{"formula": "InAlPAs", "sg": "P3m1", "xc": "PBE+D3(BJ)", "calculated largest spacing between adjacent energy levels near the Fermi level [eV]": 0.665, "calculated HOMO-LUMO energy gap ΔEHL [eV]": 0.665}